InGaZnO4 quenched into the amorphous state at 270 K ps⁻¹, O atom (bonded to 1 In, 1 Ga and 1 Zn; 3.79 Å from the defect) at interstitial H (charge +1; as a hydroxyl; nearest metals Ga at 2.3 Å, Ga at 2.7 Å, Zn at 2.7 Å, In at 2.8 Å and Zn at 3.0 Å) by LAK on r2SCAN geometries (remark: such values missed their lab check; a learned potential made the glass) => ¹⁷O C_Q 3.62 MHz
the reaction AlH2(Me-amd)* → AlH(Me-amd)* + H* on Al/Co-terminated CoAl(110), Me-amd: N,N'-dimethylacetamidinate by r2SCAN+rVV10//rev-vdW-DF2 (remark: the same calculation in rev-vdW-DF2 missed its lab check; the slab's lower magnetic state isn't used) => activation barrier relative to the adsorbed reactant 0.04 eV, transition-state energy relative to the gas-phase reactant -4.21 eV